Computed values

When gallium diffusing interstitially in quartz (silicon(IV) oxide) in P3_221, #154 (path: the lowest for long-range travel along one line, charge +3) is calculated with HSE06 hybrid DFT (remark: a rival form or path lies close; a loosely converged saddle; not checked against measurements), the migration volume (positive if pressure raises the barrier) is -9.1 Å3, the dE_m/dε for in-plane biaxial strain, (001) plane (ε > 0 in tension) is 3 meV/%, the smallest signed change in migration barrier per unit tensile strain over all orientations, uniaxial stress along [100] is -14 meV/% and the maximum strain derivative of the migration barrier over orientations, uniaxial stress along [100] (tensile strain positive) is 32 meV/%.